Computed values

We ran PBEsol ΔSCF on r²SCAN+rVV10 geometries on a surface Ir atom (bonded to 9 Ir, and to C of the adsorbate; 1.1 Å below the adsorbate-free surface's top heavy atom) beside intact adsorbed CO on (2×2) phase of fcc-site O on Ir(111) at 1/4 ML coverage (coverage 0.98 per nm²) and found that its core-level Ir 4f7/2 binding energy (from the Fermi level, calibrated to one measured line) is 60.91 eV and its core-level Ir 4f7/2 binding-energy shift (relative to the substrate's own line) is 0.11 eV.